Computed values

| Crystal | Symmetry | System | Functional | Result | measured |
|---|---|---|---|---|---|
| tetragonal SiSeS | #122 | - | DFT-r2SCAN | formation energy per atom -0.62 eV per atom | - |
| Mg3NiAs2 | P-3m1 | - | a learned potential, on a structure that the potential relaxed and DFT didn't | mean atomic volume of the structure optimised with a machine-learned potential and not with DFT 17.34 A^3/atom; ΔEf with both energy and relaxation from an ML potential instead of DFT -0.323 eV per atom; ML-potential decomposition energy (negative if stable, structure relaxed by the potential and not by DFT) 338 meV atom⁻¹ | - |
| tetragonal Tc5Si3 | #123 | - | DFT-r2SCAN | r2SCAN pairing gap variation over the Fermi surface, with spin-orbit correction if any 169 %; intrinsic London penetration depth from r²SCAN, with any correction for spin-orbit coupling 46 nm; ξ0 (clean limit, r2SCAN + any SOC correction) 286 nm; λep⟨(ħω)²⟩ in r²SCAN, including any correction for spin–orbit coupling 340 meV²; α²F-weighted log-average phonon energy from r2SCAN, including any correction for SOC 22.3 meV | - |
| hexagonal NbTiB4 | #191 | - | DFT-r2SCAN | electron-phonon resistivity at 300 K 5.9 uOhm cm | - |
| trigonal In2Se3 | #164 | - | HSE06, on the structure from r²SCAN+rVV10, of the electrons alone, at long wavelengths | HSE06-calculated refractive-index anisotropy Δn 0.431; HSE06 refractive index 2.893 | - |
| cubic AlN | #220 | - | DFT-r2SCAN | magnetic moment 0.00 Bohr magnetons per atom | - |
| AlB2-type MgB2 | #191 | - | isotropic Eliashberg theory in r²SCAN | Tc (isotropic Migdal–Eliashberg) 15.3 K | superconducting temperature = 39 K (natural boron isotope mixture) |
| trigonal Zn2Mg2SrBaP4 | #164 | - | DFT-HSE06 | maximum phonon frequency ω_max at Γ (HSE06, no NAC) 372 1/cm; band strength A of the most intense infrared absorption with the HSE06 hybrid functional 1681 km/mol per formula unit; HSE06 total integrated infrared absorption intensity per unit volume 22.17 km/mol per Å³; fraction of the total IR intensity in the strongest line (HSE06) 33 % | - |
| rhombohedral PaLiO3 | #161 | (11-20)-oriented surface | DFT-r2SCAN | surface energy γ 1.12 J m⁻² | - |
| triclinic VHgO3 | #2 | - | HSEsol | calculated band gap 2.95 eV | - |
| orthorhombic HgO | - | - | r²SCAN+D4 | formation energy per atom -0.43 eV per atom | formation enthalpy = -21.5 kcal/mol (calorimetry) |
| tetragonal V2NbSi | #131 | - | anisotropic Eliashberg theory in r²SCAN | Tc within anisotropic Migdal-Eliashberg theory at the r2SCAN level 17.3 K | - |